Simulation summary

Calculations on Cs2KTe3 [Cmcm] with r²SCAN+rVV10 yield a volume-specific absorption cross-section σ_abs/V of a small sphere in H₂O (400–700 nm) of 17 μm²/μm³ and a volume-specific absorption cross-section σ_abs/V of a small sphere in H₂O (700–1350 nm) of 0.72 μm²/μm³.
Calculations on Ag8In2Ga [C2/m] with r2SCAN yield a volume-specific absorption cross-section σ_abs/V of a small sphere in H₂O (400–700 nm) of 16 μm²/μm³ and a volume-specific absorption cross-section σ_abs/V of a small sphere in H₂O (700–1350 nm) of 2.2 μm²/μm³.